First-principles data

VSn2LiO6 [R-3, rhombohedral] / r2SCAN+U / cell volume per atom 11 Å3/atom
SnAu2BaS4 [I222, orthorhombic] / HSE06 / net magnetization 0.0 Bohr magnetons per atom
ZnFe3C [R-3m, rhombohedral] / r2SCAN / ΔH_f 0.1 eV/atom
HgBaGeSe4 [Ama2, orthorhombic] / r2SCAN+rVV10 / net magnetization 0.0 Bohr magnetons per atom